Simulation summary

Task: estimate the r2SCAN+SOC result for TaAl₆ [I4/mmm].
Answer: cell volume per atom 16.2 A^3/atom

Task: estimate the DFT-PBEsol result for Ag₃InSn₂ [Cmcm].
Answer: cell volume per atom 21.6 A^3/atom